Relaxed structures from a DFT study of SiH(NMe2)3 adsorbed on fluorinated rutile TiO2(110), with 5.2 terminal F and 5.2 bridging F per nm²

They can include metastable forms and reference structures, such as a clean host or a free molecule. Learned potentials proposed many of the starting structures, and made any amorphous part.

A slab (C6F12H31N3O72SiTi36), relaxed in r2SCAN+rVV10 with the first 54 atoms held:
161
Lattice="10.9719 0 0 3.3121 10.4601 0 0 0 32" pbc="T T F"
H 0.694 0.504 5
H 3.074 2.247 5
H 5.455 3.991 5
H 7.835 5.734 5
H 10.216 7.477 5
H 12.597 9.221 5
H 6.2 1.511 5.433
O 2.484 1.582 5.391
O 4.865 3.325 5.391
H 8.581 3.255 5.433
H 10.962 4.998 5.433
O 7.245 5.068 5.391
H 2.371 6.741 5.433
O 9.626 6.812 5.391
H 4.751 8.485 5.433
O 12.007 8.555 5.391
H 7.132 10.228 5.433
O 3.415 10.299 5.391
O 6.676 0.872 6.001
O 9.057 2.615 6.001
O 11.438 4.358 6.001
O 2.846 6.102 6.001
O 5.227 7.845 6.001
O 7.608 9.588 6.001
Ti 0 0 7.27
Ti 5.486 0 7.27
O 9.032 0.152 7.27
O 4.321 1.591 7.27
Ti 2.381 1.743 7.27
Ti 7.867 1.743 7.27
O 11.413 1.895 7.27
O 6.701 3.335 7.27
Ti 4.761 3.487 7.27
Ti 10.247 3.487 7.27
O 2.821 3.639 7.27
O 9.082 5.078 7.27
Ti 1.656 5.23 7.27
Ti 7.142 5.23 7.27
O 5.202 5.382 7.27
O 11.463 6.821 7.27
Ti 4.037 6.973 7.27
Ti 9.523 6.973 7.27
O 7.583 7.125 7.27
O 2.871 8.565 7.27
Ti 6.417 8.717 7.27
Ti 11.903 8.717 7.27
O 9.963 8.869 7.27
O 5.252 10.308 7.27
O 6.676 0.872 8.538
O 9.057 2.615 8.538
O 11.438 4.358 8.538
O 2.846 6.102 8.538
O 5.227 7.845 8.538
O 7.608 9.588 8.538
O 2.403 1.734 9.292
O 4.784 3.478 9.292
O 7.164 5.222 9.293
O 9.545 6.965 9.293
O 11.925 8.709 9.293
O 3.335 10.451 9.292
O 8.621 0.723 10.536
Ti 6.683 0.857 10.477
O 4.76 0.999 10.547
O 11.001 2.466 10.536
Ti 9.064 2.6 10.48
O 7.141 2.744 10.548
O 2.409 4.209 10.536
Ti 11.443 4.343 10.482
O 9.522 4.487 10.548
O 4.789 5.952 10.536
Ti 2.85 6.086 10.48
O 11.901 6.229 10.548
O 7.17 7.696 10.535
Ti 5.232 7.829 10.478
O 3.31 7.973 10.548
O 9.552 9.44 10.535
Ti 7.613 9.573 10.476
O 5.691 9.716 10.547
Ti 1.16 0.826 10.573
Ti 3.542 2.571 10.572
Ti 5.922 4.314 10.575
Ti 8.302 6.058 10.573
Ti 10.683 7.801 10.575
Ti 13.063 9.544 10.574
O 2.399 1.734 11.836
O 4.777 3.478 11.835
O 7.16 5.222 11.835
O 9.538 6.969 11.837
O 11.92 8.708 11.835
O 3.33 10.453 11.835
O 6.697 0.858 12.519
O 9.081 2.604 12.524
O 11.457 4.343 12.527
O 2.86 6.083 12.524
O 5.245 7.829 12.519
O 7.627 9.573 12.521
Ti 7.931 1.677 13.7
Ti 10.308 3.418 13.712
Ti 1.713 5.159 13.712
Ti 4.09 6.899 13.7
Ti 6.471 8.646 13.691
Ti 8.859 10.394 13.691
O 9.033 0.166 13.787
O 4.36 1.551 13.812
O 11.414 1.909 13.792
O 6.739 3.296 13.804
O 2.821 3.651 13.792
O 9.12 5.043 13.813
O 5.201 5.395 13.787
O 11.497 6.783 13.813
O 7.578 7.139 13.792
O 2.909 8.526 13.804
O 9.965 8.887 13.792
O 5.291 10.267 13.812
Ti 2.429 1.686 13.89
Ti 4.813 3.428 13.893
Ti 7.193 5.17 13.894
Ti 9.573 6.915 13.893
Ti 11.954 8.657 13.894
Ti 3.362 10.399 13.892
F 6.701 0.863 15.021
F 9.074 2.599 15.029
F 11.457 4.343 15.033
F 2.868 6.089 15.029
F 5.239 7.827 15.021
F 7.631 9.569 15.028
F 10.97 0.014 15.663
F 2.388 1.748 15.664
F 4.763 3.503 15.663
F 7.137 5.238 15.664
F 9.507 7.01 15.665
F 11.911 8.734 15.664
H 4.668 0.985 16.713
H 5.737 9.802 16.713
H 7.188 7.601 16.805
H 9.641 9.398 16.805
H 5.851 1.904 17.641
H 4.504 8.951 17.639
H 7.405 0.034 17.669
C 5.018 1.199 17.73
H 5.817 6.905 17.668
C 5.427 9.532 17.729
C 6.737 7.484 17.798
C 9.888 9.792 17.799
H 4.2 1.68 18.265
H 5.214 10.457 18.265
H 7.433 6.911 18.411
N 6.444 8.761 18.418
H 10.224 8.956 18.412
N 8.758 10.457 18.418
Si 7.648 9.545 19.384
H 8.453 8.446 19.97
N 3.545 0.164 20.434
H 5.186 1.463 20.58
H 5.123 9.451 20.579
H 1.574 0.71 20.932
H 3.619 2.208 20.932
C 4.215 1.295 21.046
C 5.577 10.326 21.046
H 4.375 1.133 22.12
H 5.683 10.124 22.12

A slab (C6F12H31N3O72SiTi36), relaxed in r2SCAN+rVV10 with the first 54 atoms held:
161
Lattice="10.9719 0 0 3.3121 10.4601 0 0 0 32" pbc="T T F"
H 0.694 0.504 5
H 3.074 2.247 5
H 5.455 3.991 5
H 7.835 5.734 5
H 10.216 7.477 5
H 12.597 9.221 5
H 6.2 1.511 5.433
O 2.484 1.582 5.391
O 4.865 3.325 5.391
H 8.581 3.255 5.433
H 10.962 4.998 5.433
O 7.245 5.068 5.391
H 2.371 6.741 5.433
O 9.626 6.812 5.391
H 4.751 8.485 5.433
O 12.007 8.555 5.391
H 7.132 10.228 5.433
O 3.415 10.299 5.391
O 6.676 0.872 6.001
O 9.057 2.615 6.001
O 11.438 4.358 6.001
O 2.846 6.102 6.001
O 5.227 7.845 6.001
O 7.608 9.588 6.001
Ti 0 0 7.27
Ti 5.486 0 7.27
O 9.032 0.152 7.27
O 4.321 1.591 7.27
Ti 2.381 1.743 7.27
Ti 7.867 1.743 7.27
O 11.413 1.895 7.27
O 6.701 3.335 7.27
Ti 4.761 3.487 7.27
Ti 10.247 3.487 7.27
O 2.821 3.639 7.27
O 9.082 5.078 7.27
Ti 1.656 5.23 7.27
Ti 7.142 5.23 7.27
O 5.202 5.382 7.27
O 11.463 6.821 7.27
Ti 4.037 6.973 7.27
Ti 9.523 6.973 7.27
O 7.583 7.125 7.27
O 2.871 8.565 7.27
Ti 6.417 8.717 7.27
Ti 11.903 8.717 7.27
O 9.963 8.869 7.27
O 5.252 10.308 7.27
O 6.676 0.872 8.538
O 9.057 2.615 8.538
O 11.438 4.358 8.538
O 2.846 6.102 8.538
O 5.227 7.845 8.538
O 7.608 9.588 8.538
O 2.404 1.735 9.291
O 4.784 3.478 9.29
O 7.162 5.219 9.293
O 9.546 6.965 9.292
O 11.925 8.707 9.292
O 3.335 10.451 9.292
O 8.62 0.723 10.535
Ti 6.682 0.858 10.479
O 4.76 1 10.549
O 11.001 2.466 10.534
Ti 9.065 2.599 10.481
O 7.141 2.743 10.548
O 2.41 4.209 10.535
Ti 11.443 4.344 10.48
O 9.521 4.486 10.547
O 4.791 5.953 10.535
Ti 2.853 6.086 10.479
O 11.902 6.229 10.549
O 7.171 7.695 10.533
Ti 5.233 7.832 10.481
O 3.311 7.973 10.549
O 9.552 9.439 10.536
Ti 7.615 9.572 10.48
O 5.692 9.717 10.547
Ti 1.16 0.826 10.576
Ti 3.54 2.569 10.568
Ti 5.934 4.323 10.552
Ti 8.314 6.065 10.586
Ti 10.689 7.805 10.569
Ti 13.067 9.546 10.578
O 2.398 1.736 11.833
O 4.778 3.481 11.83
O 7.159 5.223 11.834
O 9.537 6.964 11.833
O 11.92 8.709 11.833
O 3.33 10.453 11.834
O 6.698 0.855 12.521
O 9.081 2.6 12.525
O 11.453 4.341 12.524
O 2.867 6.086 12.52
O 5.25 7.833 12.524
O 7.626 9.568 12.524
Ti 7.932 1.668 13.7
Ti 10.306 3.418 13.712
Ti 1.714 5.159 13.698
Ti 4.096 6.906 13.699
Ti 6.477 8.646 13.713
Ti 8.859 10.386 13.698
O 9.035 0.165 13.789
O 4.359 1.549 13.799
O 11.414 1.909 13.796
O 6.74 3.295 13.805
Ti 4.817 3.423 13.842
O 2.817 3.652 13.784
O 9.12 5.039 13.809
O 5.203 5.398 13.789
O 11.499 6.782 13.804
O 7.583 7.139 13.794
O 2.911 8.527 13.805
O 9.964 8.88 13.788
O 5.291 10.27 13.811
Ti 2.43 1.684 13.892
Ti 7.193 5.171 13.889
Ti 9.574 6.914 13.904
Ti 11.956 8.652 13.897
Ti 3.365 10.4 13.905
F 6.702 0.851 15.024
F 9.072 2.599 15.032
F 11.46 4.346 15.032
F 2.861 6.095 15.024
F 5.245 7.828 15.033
F 7.631 9.577 15.032
F 4.747 3.493 15.629
F 10.973 0.01 15.669
F 2.395 1.762 15.665
F 7.142 5.24 15.663
F 9.526 6.985 15.669
F 11.905 8.73 15.662
H 6.754 2.933 16.731
H 4.846 5.551 16.742
H 4.741 1.322 16.752
H 2.695 4.111 16.761
H 5.739 0.303 17.801
C 5.024 1.134 17.793
C 6.88 2.699 17.793
C 2.599 4.449 17.799
H 2.028 5.385 17.796
C 4.653 5.746 17.801
H 7.606 1.881 17.872
H 4.088 6.684 17.873
H 4.129 0.838 18.339
H 7.284 3.582 18.288
H 5.612 5.869 18.303
N 5.622 2.308 18.395
H 2.042 3.693 18.351
N 3.898 4.665 18.403
Si 4.665 3.414 19.322
H 3.544 2.592 19.84
N 5.706 4.173 20.434
H 6.99 2.521 20.596
H 4.525 5.901 20.599
H 7.729 4.076 21.013
H 6.231 6.128 21.018
C 6.808 3.483 21.076
C 5.384 5.433 21.079
H 6.602 3.301 22.139
H 5.147 5.289 22.141

A slab (C6F12H31N3O72SiTi36), relaxed in r2SCAN+rVV10 with the first 54 atoms held:
161
Lattice="10.9719 0 0 3.3121 10.4601 0 0 0 32" pbc="T T F"
H 0.694 0.504 5
H 3.074 2.247 5
H 5.455 3.991 5
H 7.835 5.734 5
H 10.216 7.477 5
H 12.597 9.221 5
H 6.2 1.511 5.433
O 2.484 1.582 5.391
O 4.865 3.325 5.391
H 8.581 3.255 5.433
H 10.962 4.998 5.433
O 7.245 5.068 5.391
H 2.371 6.741 5.433
O 9.626 6.812 5.391
H 4.751 8.485 5.433
O 12.007 8.555 5.391
H 7.132 10.228 5.433
O 3.415 10.299 5.391
O 6.676 0.872 6.001
O 9.057 2.615 6.001
O 11.438 4.358 6.001
O 2.846 6.102 6.001
O 5.227 7.845 6.001
O 7.608 9.588 6.001
Ti 0 0 7.27
Ti 5.486 0 7.27
O 9.032 0.152 7.27
O 4.321 1.591 7.27
Ti 2.381 1.743 7.27
Ti 7.867 1.743 7.27
O 11.413 1.895 7.27
O 6.701 3.335 7.27
Ti 4.761 3.487 7.27
Ti 10.247 3.487 7.27
O 2.821 3.639 7.27
O 9.082 5.078 7.27
Ti 1.656 5.23 7.27
Ti 7.142 5.23 7.27
O 5.202 5.382 7.27
O 11.463 6.821 7.27
Ti 4.037 6.973 7.27
Ti 9.523 6.973 7.27
O 7.583 7.125 7.27
O 2.871 8.565 7.27
Ti 6.417 8.717 7.27
Ti 11.903 8.717 7.27
O 9.963 8.869 7.27
O 5.252 10.308 7.27
O 6.676 0.872 8.538
O 9.057 2.615 8.538
O 11.438 4.358 8.538
O 2.846 6.102 8.538
O 5.227 7.845 8.538
O 7.608 9.588 8.538
O 2.401 1.732 9.292
O 4.782 3.475 9.293
O 7.162 5.218 9.293
O 9.543 6.962 9.292
O 11.924 8.704 9.291
O 3.334 10.449 9.292
O 8.624 0.725 10.532
Ti 6.7 0.867 10.483
O 4.764 1.003 10.55
O 11.004 2.468 10.534
Ti 9.078 2.611 10.48
O 7.144 2.746 10.549
O 2.414 4.212 10.531
Ti 11.462 4.352 10.48
O 4.794 5.956 10.532
Ti 2.869 6.098 10.479
O 11.907 6.233 10.548
O 7.176 7.7 10.534
Ti 5.252 7.84 10.48
O 3.315 7.976 10.55
O 9.556 9.443 10.534
Ti 7.631 9.585 10.481
O 5.696 9.719 10.549
Ti 1.257 0.898 10.567
Ti 3.643 2.645 10.574
Ti 6.022 4.388 10.574
O 9.525 4.489 10.55
Ti 8.403 6.13 10.576
Ti 10.782 7.872 10.569
Ti 13.162 9.616 10.577
O 2.396 1.74 11.835
O 4.774 3.486 11.838
O 7.155 5.229 11.836
O 9.539 6.97 11.835
O 11.917 8.716 11.833
O 3.325 10.457 11.833
O 6.699 0.859 12.527
O 9.072 2.598 12.521
O 11.464 4.346 12.519
O 2.869 6.084 12.519
O 5.252 7.829 12.52
O 7.631 9.577 12.523
Ti 5.466 0.046 13.706
Ti 7.843 1.79 13.713
Ti 10.221 3.534 13.689
Ti 12.602 5.283 13.706
Ti 4.016 7.018 13.69
Ti 6.394 8.773 13.703
O 9.033 0.169 13.815
O 4.361 1.558 13.783
O 11.412 1.912 13.812
O 6.74 3.298 13.785
O 2.822 3.653 13.829
O 9.118 5.041 13.773
O 5.202 5.398 13.822
O 11.504 6.787 13.779
O 7.585 7.141 13.819
O 2.907 8.527 13.783
O 9.96 8.883 13.813
O 5.286 10.267 13.768
Ti 10.958 0.039 13.896
Ti 2.366 1.786 13.877
Ti 4.749 3.522 13.901
Ti 7.13 5.269 13.896
Ti 9.505 7.013 13.896
Ti 11.891 8.757 13.89
F 6.691 0.865 15.032
F 9.078 2.615 15.027
F 11.438 4.362 15.016
F 2.861 6.104 15.022
F 5.244 7.843 15.024
F 7.618 9.586 15.028
F 2.42 1.652 15.648
F 4.823 3.441 15.675
F 7.198 5.18 15.666
F 9.585 6.909 15.664
F 11.93 8.681 15.66
F 3.363 10.406 15.663
H 2.444 3.966 16.741
H 3.48 7.938 16.877
H 5.395 6.531 17.137
H 11.13 3.586 17.325
H 10.03 4.957 17.567
H 12.917 7.507 17.618
H 3.41 2.057 17.695
C 3.021 7.503 17.772
C 10.811 4.346 18.037
Si 2.569 4.73 17.993
C 4.962 6.076 18.032
N 3.512 6.16 18.008
H 5.289 5.038 18.073
N 11.932 5.177 18.435
H 3.268 8.167 18.612
C 3.725 2.281 18.712
H 4.816 2.162 18.767
H 10.368 3.84 18.905
H 5.371 6.604 18.905
N 3.338 3.625 19.078
H 10.813 6.8 19.146
H 3.279 1.545 19.393
C 11.595 6.111 19.486
H 12.466 6.695 19.781
C 3.705 4.005 20.42
H 11.211 5.588 20.373
H 4.795 3.975 20.557
H 3.371 5.022 20.635
H 3.262 3.326 21.16

A slab (C6F12H31N3O72SiTi36), relaxed in r2SCAN+rVV10 with the first 54 atoms held:
161
Lattice="10.9719 0 0 3.3121 10.4601 0 0 0 32" pbc="T T F"
H 0.694 0.504 5
H 3.074 2.247 5
H 5.455 3.991 5
H 7.835 5.734 5
H 10.216 7.477 5
H 12.597 9.221 5
H 6.2 1.511 5.433
O 2.484 1.582 5.391
O 4.865 3.325 5.391
H 8.581 3.255 5.433
H 10.962 4.998 5.433
O 7.245 5.068 5.391
H 2.371 6.741 5.433
O 9.626 6.812 5.391
H 4.751 8.485 5.433
O 12.007 8.555 5.391
H 7.132 10.228 5.433
O 3.415 10.299 5.391
O 6.676 0.872 6.001
O 9.057 2.615 6.001
O 11.438 4.358 6.001
O 2.846 6.102 6.001
O 5.227 7.845 6.001
O 7.608 9.588 6.001
Ti 0 0 7.27
Ti 5.486 0 7.27
O 9.032 0.152 7.27
O 4.321 1.591 7.27
Ti 2.381 1.743 7.27
Ti 7.867 1.743 7.27
O 11.413 1.895 7.27
O 6.701 3.335 7.27
Ti 4.761 3.487 7.27
Ti 10.247 3.487 7.27
O 2.821 3.639 7.27
O 9.082 5.078 7.27
Ti 1.656 5.23 7.27
Ti 7.142 5.23 7.27
O 5.202 5.382 7.27
O 11.463 6.821 7.27
Ti 4.037 6.973 7.27
Ti 9.523 6.973 7.27
O 7.583 7.125 7.27
O 2.871 8.565 7.27
Ti 6.417 8.717 7.27
Ti 11.903 8.717 7.27
O 9.963 8.869 7.27
O 5.252 10.308 7.27
O 6.676 0.872 8.538
O 9.057 2.615 8.538
O 11.438 4.358 8.538
O 2.846 6.102 8.538
O 5.227 7.845 8.538
O 7.608 9.588 8.538
O 2.403 1.736 9.292
O 4.784 3.479 9.291
O 7.163 5.221 9.291
O 9.546 6.966 9.29
O 11.926 8.709 9.292
O 3.334 10.452 9.292
O 8.62 0.724 10.537
Ti 6.68 0.858 10.48
O 4.76 1.001 10.545
O 11.002 2.466 10.536
Ti 9.064 2.599 10.48
O 7.141 2.744 10.547
O 2.409 4.209 10.537
Ti 11.442 4.344 10.482
O 9.522 4.487 10.545
O 4.79 5.953 10.536
Ti 2.852 6.085 10.481
O 11.902 6.23 10.547
O 7.17 7.697 10.536
Ti 5.231 7.831 10.48
O 3.31 7.973 10.547
O 9.551 9.44 10.535
Ti 7.614 9.572 10.479
O 5.691 9.717 10.545
Ti 1.159 0.826 10.575
Ti 3.538 2.569 10.574
Ti 5.924 4.316 10.566
Ti 8.303 6.058 10.578
Ti 10.684 7.801 10.57
Ti 13.062 9.544 10.577
O 2.4 1.734 11.838
O 4.778 3.48 11.834
O 7.161 5.223 11.832
O 9.541 6.964 11.833
O 11.919 8.71 11.835
O 3.331 10.451 11.836
O 6.69 0.858 12.519
O 9.081 2.605 12.521
O 11.454 4.344 12.526
O 2.863 6.086 12.524
O 5.242 7.835 12.521
O 7.625 9.58 12.519
Ti 7.929 1.674 13.689
Ti 10.307 3.417 13.713
Ti 1.712 5.162 13.706
Ti 4.097 6.895 13.704
Ti 6.474 8.65 13.69
Ti 8.861 10.384 13.707
O 9.034 0.168 13.779
O 4.357 1.557 13.823
O 11.411 1.91 13.79
O 6.74 3.297 13.806
O 2.818 3.651 13.788
O 9.118 5.039 13.808
O 5.206 5.403 13.772
O 11.504 6.786 13.807
O 7.585 7.142 13.789
O 2.906 8.528 13.814
O 9.959 8.881 13.785
O 5.29 10.271 13.816
Ti 2.43 1.688 13.9
Ti 4.812 3.423 13.874
Ti 7.193 5.17 13.896
Ti 9.572 6.912 13.891
Ti 11.958 8.656 13.896
Ti 3.362 10.4 13.897
F 6.711 0.849 15.017
F 9.07 2.596 15.028
F 11.457 4.345 15.032
F 2.871 6.084 15.028
F 5.246 7.828 15.024
F 7.627 9.569 15.022
F 4.765 3.556 15.646
F 10.96 0.021 15.667
F 2.358 1.764 15.674
F 7.135 5.256 15.664
F 9.54 6.979 15.66
F 11.882 8.756 15.664
H 4.727 1.276 16.726
H 7.083 7.756 16.88
H 5.135 9.12 17.127
H 6.998 1.707 17.315
H 8.117 0.352 17.562
H 8.605 8.221 17.627
H 3.731 3.183 17.661
C 7.528 8.201 17.776
Si 4.606 0.524 17.984
C 7.33 0.957 18.031
N 7.005 9.533 18.008
C 5.555 9.585 18.024
H 1.891 0.156 18.062
N 6.221 0.114 18.439
H 7.291 7.533 18.615
C 3.412 2.962 18.678
H 2.32 3.074 18.726
H 7.77 1.474 18.894
H 5.153 9.049 18.896
N 3.806 1.622 19.052
H 10.676 8.976 19.17
H 3.851 3.704 19.358
C 9.883 9.658 19.501
H 9.021 9.063 19.8
C 3.432 1.247 20.394
H 10.257 10.195 20.383
H 2.34 1.266 20.521
H 3.775 0.236 20.62
H 3.859 1.937 21.132

A slab (C6F12H31N3O72SiTi36), relaxed in r2SCAN+rVV10 with the first 54 atoms held:
161
Lattice="10.9719 0 0 3.3121 10.4601 0 0 0 32" pbc="T T F"
H 0.694 0.504 5
H 3.074 2.247 5
H 5.455 3.991 5
H 7.835 5.734 5
H 10.216 7.477 5
H 12.597 9.221 5
H 6.2 1.511 5.433
O 2.484 1.582 5.391
O 4.865 3.325 5.391
H 8.581 3.255 5.433
H 10.962 4.998 5.433
O 7.245 5.068 5.391
H 2.371 6.741 5.433
O 9.626 6.812 5.391
H 4.751 8.485 5.433
O 12.007 8.555 5.391
H 7.132 10.228 5.433
O 3.415 10.299 5.391
O 6.676 0.872 6.001
O 9.057 2.615 6.001
O 11.438 4.358 6.001
O 2.846 6.102 6.001
O 5.227 7.845 6.001
O 7.608 9.588 6.001
Ti 0 0 7.27
Ti 5.486 0 7.27
O 9.032 0.152 7.27
O 4.321 1.591 7.27
Ti 2.381 1.743 7.27
Ti 7.867 1.743 7.27
O 11.413 1.895 7.27
O 6.701 3.335 7.27
Ti 4.761 3.487 7.27
Ti 10.247 3.487 7.27
O 2.821 3.639 7.27
O 9.082 5.078 7.27
Ti 1.656 5.23 7.27
Ti 7.142 5.23 7.27
O 5.202 5.382 7.27
O 11.463 6.821 7.27
Ti 4.037 6.973 7.27
Ti 9.523 6.973 7.27
O 7.583 7.125 7.27
O 2.871 8.565 7.27
Ti 6.417 8.717 7.27
Ti 11.903 8.717 7.27
O 9.963 8.869 7.27
O 5.252 10.308 7.27
O 6.676 0.872 8.538
O 9.057 2.615 8.538
O 11.438 4.358 8.538
O 2.846 6.102 8.538
O 5.227 7.845 8.538
O 7.608 9.588 8.538
O 2.4 1.736 9.301
O 4.791 3.487 9.295
O 7.158 5.22 9.319
O 9.545 6.966 9.313
O 11.921 8.706 9.323
O 3.322 10.444 9.303
O 8.622 0.72 10.548
Ti 1.156 0.826 10.473
Ti 6.694 0.858 10.475
O 4.754 1.01 10.546
O 11.006 2.461 10.532
Ti 9.064 2.61 10.471
Ti 3.65 2.654 10.473
O 2.415 4.206 10.537
Ti 11.456 4.339 10.462
O 4.795 5.954 10.548
Ti 2.861 6.105 10.465
O 7.174 7.697 10.547
Ti 5.249 7.834 10.475
Ti 10.745 7.845 10.543
Ti 7.617 9.588 10.478
O 5.689 9.727 10.544
O 7.138 2.749 10.557
Ti 6.039 4.403 10.61
O 9.519 4.489 10.552
Ti 8.389 6.119 10.61
O 11.903 6.233 10.559
O 3.31 7.981 10.556
O 9.552 9.44 10.55
Ti 13.092 9.566 10.681
O 2.396 1.734 11.825
O 4.761 3.47 11.847
O 0.029 0.003 11.854
O 7.16 5.226 11.865
O 9.535 6.964 11.857
O 11.92 8.712 11.869
O 6.684 0.864 12.531
O 9.075 2.589 12.527
O 11.437 4.339 12.508
O 2.879 6.103 12.519
O 5.245 7.857 12.538
O 7.617 9.578 12.534
Ti 2.389 1.751 13.595
Ti 1.659 5.238 13.635
Ti 7.878 1.717 13.723
Ti 10.233 3.481 13.697
Ti 4.074 6.976 13.712
Ti 6.445 8.709 13.741
Ti 8.816 10.439 13.714
O 6.726 3.295 13.837
Ti 4.784 3.471 13.829
O 2.792 3.646 13.813
O 9.112 5.03 13.826
O 5.2 5.405 13.822
O 11.51 6.784 13.807
O 7.577 7.143 13.849
O 9.965 8.888 13.843
O 9.035 0.17 13.855
O 4.319 1.55 13.862
O 11.433 1.922 13.856
Ti 9.539 6.971 13.915
O 2.92 8.538 13.852
O 5.307 10.311 13.886
Ti 0.034 0.001 13.958
Ti 7.152 5.219 13.963
Ti 11.932 8.707 13.957
F 11.476 4.346 15.038
F 6.685 0.864 15.063
F 9.073 2.612 15.056
F 2.853 6.053 15.059
F 5.238 7.833 15.072
F 7.635 9.574 15.074
F 4.676 3.513 15.669
F 7.14 5.204 15.741
F 9.587 6.91 15.698
F 11.94 8.665 15.736
F 0.038 0.032 15.752
F 2.376 1.996 15.99
H 2.808 4.463 16.332
H 4.594 1.073 16.53
H 10.715 3.296 16.96
H 11.602 5.081 17.053
N 2.605 4.313 17.328
H 10.048 1.734 17.376
Si 2.372 2.452 17.526
C 4.822 1.175 17.585
H 12.799 6.256 17.587
H 5.722 1.793 17.674
C 12.453 5.231 17.705
H 4.04 5.806 17.707
C 10.597 2.59 17.776
H 4.683 4.155 17.77
H 5.03 0.181 17.992
C 3.843 4.787 18.035
N 3.697 1.78 18.295
N 0.919 2.145 18.301
H 0.22 0.184 18.609
H 10.002 3.063 18.564
H 12.181 5.034 18.74
H 3.654 4.769 19.107
C 0.758 0.967 19.152
H 1.723 0.57 19.459
C 3.937 1.94 19.717
H 4.831 2.55 19.9
H 11.156 1.229 20.046
H 4.098 0.965 20.192
H 3.088 2.419 20.209

A slab (C6F12H31N3O72SiTi36), relaxed in r2SCAN+rVV10 with the first 54 atoms held:
161
Lattice="10.9719 0 0 3.3121 10.4601 0 0 0 32" pbc="T T F"
H 0.694 0.504 5
H 3.074 2.247 5
H 5.455 3.991 5
H 7.835 5.734 5
H 10.216 7.477 5
H 12.597 9.221 5
H 6.2 1.511 5.433
O 2.484 1.582 5.391
O 4.865 3.325 5.391
H 8.581 3.255 5.433
H 10.962 4.998 5.433
O 7.245 5.068 5.391
H 2.371 6.741 5.433
O 9.626 6.812 5.391
H 4.751 8.485 5.433
O 12.007 8.555 5.391
H 7.132 10.228 5.433
O 3.415 10.299 5.391
O 6.676 0.872 6.001
O 9.057 2.615 6.001
O 11.438 4.358 6.001
O 2.846 6.102 6.001
O 5.227 7.845 6.001
O 7.608 9.588 6.001
Ti 0 0 7.27
Ti 5.486 0 7.27
O 9.032 0.152 7.27
O 4.321 1.591 7.27
Ti 2.381 1.743 7.27
Ti 7.867 1.743 7.27
O 11.413 1.895 7.27
O 6.701 3.335 7.27
Ti 4.761 3.487 7.27
Ti 10.247 3.487 7.27
O 2.821 3.639 7.27
O 9.082 5.078 7.27
Ti 1.656 5.23 7.27
Ti 7.142 5.23 7.27
O 5.202 5.382 7.27
O 11.463 6.821 7.27
Ti 4.037 6.973 7.27
Ti 9.523 6.973 7.27
O 7.583 7.125 7.27
O 2.871 8.565 7.27
Ti 6.417 8.717 7.27
Ti 11.903 8.717 7.27
O 9.963 8.869 7.27
O 5.252 10.308 7.27
O 6.676 0.872 8.538
O 9.057 2.615 8.538
O 11.438 4.358 8.538
O 2.846 6.102 8.538
O 5.227 7.845 8.538
O 7.608 9.588 8.538
O 2.401 1.73 9.3
O 4.792 3.483 9.303
O 7.164 5.222 9.323
O 9.54 6.962 9.314
O 11.927 8.709 9.319
O 3.323 10.44 9.295
O 8.625 0.721 10.545
Ti 1.147 0.814 10.474
Ti 6.697 0.857 10.471
O 4.756 1.008 10.545
O 11.008 2.46 10.533
Ti 3.641 2.642 10.47
Ti 9.067 2.609 10.475
O 2.414 4.202 10.532
Ti 11.456 4.338 10.478
O 4.793 5.948 10.544
Ti 2.852 6.093 10.475
Ti 8.336 6.082 10.541
O 7.172 7.697 10.547
Ti 5.24 7.822 10.466
O 9.555 9.44 10.54
Ti 7.617 9.587 10.463
O 7.14 2.75 10.56
O 9.523 4.489 10.562
O 11.901 6.232 10.559
Ti 10.692 7.808 10.613
O 3.308 7.975 10.56
Ti 13.041 9.525 10.608
O 5.688 9.724 10.55
Ti 5.989 4.362 10.683
O 0.03 0.007 11.847
O 2.393 1.745 11.824
O 4.763 3.474 11.854
O 7.155 5.225 11.869
O 9.54 6.972 11.858
O 11.914 8.71 11.865
O 6.696 0.872 12.526
O 9.087 2.599 12.531
O 11.465 4.343 12.534
O 2.866 6.065 12.538
O 5.232 7.818 12.52
O 7.644 9.58 12.509
Ti 2.407 1.718 13.593
Ti 6.445 8.691 13.638
Ti 7.889 1.75 13.721
Ti 10.263 3.487 13.716
Ti 1.662 5.218 13.74
Ti 4.034 6.949 13.713
Ti 8.846 10.444 13.696
O 9.043 0.172 13.841
O 4.336 1.545 13.843
O 6.734 3.297 13.848
O 9.115 5.04 13.839
O 11.502 6.784 13.845
O 7.569 7.143 13.815
O 2.907 8.522 13.816
O 9.967 8.896 13.831
O 5.315 10.281 13.803
Ti 3.323 10.457 13.827
O 11.449 1.917 13.869
O 2.803 3.616 13.891
O 5.188 5.388 13.86
Ti 9.54 6.957 13.916
Ti 4.763 3.465 13.957
Ti 7.149 5.221 13.958
Ti 11.928 8.707 13.963
F 7.602 9.586 15.04
F 6.693 0.857 15.053
F 9.082 2.603 15.064
F 11.443 4.355 15.075
F 2.867 6.096 15.073
F 5.25 7.878 15.061
F 7.144 5.253 15.738
F 9.497 7.014 15.7
F 11.942 8.718 15.741
F 3.437 10.406 15.669
F 4.769 3.413 15.751
F 2.444 1.462 15.965
H 5.228 9.488 16.359
H 11.205 2.355 16.519
H 7.378 8.735 16.991
H 8.419 10.431 17.054
H 5.832 1.538 17.328
N 5.476 9.639 17.346
Si 2.488 1.031 17.508
C 11.033 2.347 17.589
H 6.144 7.662 17.643
C 6.56 8.666 17.698
C 5.241 0.749 17.798
H 10.125 1.761 17.776
H 3.979 8.234 17.814
H 3.425 9.917 17.848
H 10.864 3.375 17.922
C 4.239 9.251 18.105
N 3.963 1.301 18.255
N 1.207 1.772 18.289
H 4.762 3.245 18.395
H 5.802 0.335 18.641
H 6.905 8.883 18.707
C 4.182 2.543 19.001
H 4.463 9.291 19.17
H 3.239 3.016 19.264
C 1.024 1.706 19.727
H 4.737 2.327 19.92
H 11.105 1.119 19.984
H 0.89 2.711 20.145
H 1.888 1.25 20.213
